Simulation summary

InGaZnO4 (space group P2/m), Au on Ga's site, Ga and Zn ordered in rows, charge -1, spin 1/2, about Cs symmetry, nucleus: Zn with 5 O at 1.99 to 2.12 Å, 3.13 Å from the atom with the most spin, mean of 2 alike by HSE06 hybrid DFT (remark: the isotropic part lacks core polarization) -> principal component of A(⁶⁷Zn) with the smallest absolute value -3.97 MHz, ⁶⁷Zn HFC tensor eigenvalue of intermediate magnitude -4.15 MHz, largest-magnitude principal value of the ⁶⁷Zn hyperfine tensor -4.20 MHz